{"formula": "SnGeS2TeSe", "case": "isolated sheet", "xc": "GGA-PBEsol", "remark": "doubtful: it includes the strain energy of another functional's geometry", "E_mix (reference: SnGeS2Se2 and SnGeS2Te2 sheets of the same type) [meV/atom]": 7.681}